formula  space group  case  method  remark  result  experiment
Cs4Se2Te3S  P1, triclinic  -  HSE  -  average nearest-neighbor distance for tellurium atoms 2.577 Å  -
Ge9Si2C  P3m1, trigonal  neutral germanium monovacancy (V_Ge) (site 2 of 9), 48-atom cell  GGA-PBEsol  -  average DOS within approximately ±0.4 eV of the Fermi level 0.188 states/eV per atom  -
TaNbSn intermetallic  I4mm, tetragonal  (100) face, 12.3 Å film  HSE  doubtful: it includes the strain energy of another functional's geometry  surface energy per unit area 2.32 J/m^2  -
Ba2CuO3  Immm  Ta substituting for Cu, 1 in 5  PBEsol+DMFT  -  largest long-lived d-shell local moment in the paramagnetic state 0.758 Bohr magnetons; largest instantaneous d-electron local moment 0.918 Bohr magnetons  -
niobium selenide (NbSe2)  P6_3/mmc, hexagonal  -  TM  -  average DOS within approximately ±0.4 eV of the Fermi level 0.626 states/eV per atom  -
In2SbTe  P4/mmm  (110) surface, 9.1 Å film  r²SCAN  -  average nearest-neighbor distance 3.001 Å; vertical distance between the film's topmost and bottommost nuclei 6.371 Å; separation of the closest pair of atoms 2.937 Å  -
hexagonal HfB2  -  (10-11) face, 14.9 Å film  GGA-PBEsol  -  work function 4.36 eV  HfB2 (P6/mmm): work function 3.85 eV
Hf2Ta2S3Se5  Pm  sheet, 1 layer  rMS-RPBEl  doubtful  work function 5.08 eV  -
La5Sn3Br  P63/mcm  neutral Sn vacancy, 36-atom cell  HSE  -  average DOS within approximately ±0.4 eV of the Fermi level 0.694 states/eV per atom  -
AsNO  Cc  -  LDA  -  hole conductivity effective mass (directional harmonic mean) 1.628 m_0  -
zinc-blende HgSe  F-43m  -  PBE0  doubtful: the k-mesh, or the interpolation on it, may be too coarse  computed largest spacing between adjacent energy levels near the Fermi level 0.444 eV; computed HOMO-LUMO energy gap ΔEHL 0.444 eV  band gap 0.0 eV (zero-gap material)
ScHfRuIr  Imm2  -  HSE  -  computed band gap 0.00 eV  -